Crystal & Case & Theory & Remark & Result \\
\hline
bare Cu(100) & ordered monolayer of the thiol C2H6S (R-SH → RS* + ½ H2, R = ethyl) & optB88-vdW on rev-vdW-DF2 geometries & not checked against measurements; without the metal adatoms that real thiolates bind; a small difference, which magnifies errors & reaction energy per added molecule (on going from 3.94 to 4.51 per nm², negative if favourable) -1.6 eV; reaction energy per added molecule (on going from 4.51 to 5.26 per nm², negative if favourable) -1.2 eV \\
amorphous HfO2 with 6.7 OH per nm² & inhibitor layer of pinacolborane (bound by HBpin + H* → BC6H12O2* + H2), 1.19 nm² cell & rev-vdW-DF2//r2SCAN+rVV10 & r2SCAN+rVV10 missed its lab check on layers' densities and losses; one patch of a glass that a learned potential made; sensitive to the site; the full layer is bonded otherwise than a lone molecule & reaction energy per added molecule (from 2.5 to 3.3 per nm²) -0.84 eV; reaction energy per added molecule (from 3.3 to 4.2 per nm²) 1.34 eV \\
bare W(110) surface & ordered monolayer of the carboxylic acid C19H38O2 (R-COOH → RCOO* + ½ H2, R = octadecyl) & r2SCAN+rVV10 on rev-vdW-DF2 geometries & not checked against measurements; a small difference, which magnifies errors; at one density or more, a carboxylate has bent over, and binds through its carbon too & reaction energy per added molecule (on going from 3.54 to 4.04 per nm², negative if favourable) -2.5 eV \\
amorphous SiO2 with 4.1 OH/nm² & inhibitor layer of acetic acid (bound by AcOH + OH* → C2H3O2* + H2O), slab cell with a surface area of 1.45 nm² & rev-vdW-DF2//r2SCAN+rVV10 & r2SCAN+rVV10 missed its lab check on layers' densities and losses; one patch of a glass that a learned potential made; the slab has a lower form & reaction energy per added molecule (from 0 to 0.7 per nm²) -0.14 eV; reaction energy per added molecule (from 0.7 to 1.4 per nm²) 0.25 eV; reaction energy per added molecule (from 1.4 to 2.1 per nm²) 0.05 eV; reaction energy per added molecule (from 2.1 to 2.8 per nm²) 0.24 eV; reaction energy per added molecule (from 2.8 to 3.4 per nm²) 0.18 eV; reaction energy per added molecule (from 3.4 to 4.1 per nm²) 0.62 eV \\
amorphous Al2O3 with 7.2 OH per nm² & inhibitor layer of pivalic acid (bound by tBuCOOH + OH* → C5H9O2* + H2O), 1.11 nm² cell & r2SCAN+rVV10 & this method missed its lab check on layers' densities and losses; one patch of a glass that a learned potential made; the slab has a lower form & reaction energy per added molecule (from 0 to 0.9 per nm²) -1.00 eV; reaction energy per added molecule (from 0.9 to 1.8 per nm²) -0.68 eV; reaction energy per added molecule (from 1.8 to 2.7 per nm²) -0.46 eV; reaction energy per added molecule (from 2.7 to 3.6 per nm²) -0.17 eV; reaction energy per added molecule (from 3.6 to 4.5 per nm²) 2.08 eV \\